Calculated properties

When Pb2TeS(11-20) [R-3m] (8.7 Å slab) is calculated with optB88-vdW (remark: doubtful: it includes the strain energy of another functional's geometry), the specific surface energy is 0.38 J m-2. When TiNbO4(100) [I-4m2] (3.9 Å slab) is calculated with CHGNet 0.3.0 (machine-learned potential), the specific surface energy is 0.44 J m-2. We ran PBE on the (010) surface of BiSbSe3 [Cc] (14.9 Å film) (remark: doubtful: it includes the strain energy of another functional's geometry) and found that its specific surface energy is 0.17 J m-2. We ran SevenNet-l3i5 (machine-learned potential) on Pb5SSe4(100) [Immm] (8.7 Å slab) and found that its specific surface energy is 0.22 J m-2. When CuAl2(010) [Cmmm] (17.4 Å slab) is calculated with EAM (force field), the specific surface energy is 1.30 J m-2. When the (10-11) surface of ScInO3 [R-3] (13.2 Å film) is calculated with MACE-MPA-0 (machine-learned potential), the specific surface energy is 1.58 J m-2. When Hf2CN(110) [P4/mmm] (9.1 Å slab) is calculated with PBEsol, the specific surface energy is 1.78 J m-2. We ran PBE on the (100) surface of MoPt [Pmma] (4.5 Å film) and found that its specific surface energy is 2.15 J m-2.